DFT results

Formula	Symmetry	Functional	Result
Ca$_2$AgGe$_3$	Fddd	r2SCAN meta-GGA	principal EFG component V$_{zz}$ at the Ag site 12.0 ×10²¹ V/m²; Ag-site field-gradient asymmetry parameter 0.01
CoPtTaO$_6$	P4$_2$nm	r2SCAN+U	principal EFG component V$_{zz}$ at the Co site -1.95 ×10²¹ V/m²; Co-site field-gradient asymmetry parameter 0.97; unsigned quadrupole coupling constant (QCC) of Co 19.8 MHz; highest nuclear quadrupole resonance frequency of cobalt 3.82 MHz; principal EFG component V$_{zz}$ at the Ta site -10.6 ×10²¹ V/m²; Ta-site field-gradient asymmetry parameter 0.37